DFT results

Crystal; Symmetry; System; Theory; Ionization potential (IP) [eV]
PbCaO2; Pmma; (100) surface, 4.9 Å film; PBE0@PBE; 4.83
PbFBr (100); No. 129; 6.2 Å film; PBEsol; 5.88